Simulation summary

ordered Ni₃Sb₀.₅As₀.₅ (Cmmm)
functional: PET-OMat-S (machine-learned potential)
VRH shear modulus G: 29.10 GPa
Young's modulus (Voigt–Reuss–Hill average): 82.49 GPa
VRH Poisson's ratio: 0.417
longitudinal sound speed in the polycrystalline material: 4.699 km s⁻¹
vt (polycrystal): 1.769 km s⁻¹
Debye temperature derived from elastic moduli: 259.2 K